Calculations on Na2ThF6 [P-31m] with HSE yield a V/N of 15.9 A^3/atom.
With r²SCAN, we obtain for HfMn$_{5}$O$_{6}$ [P-6, #174] (remark: not the ground state) a V/N of 11.8 A^3/atom.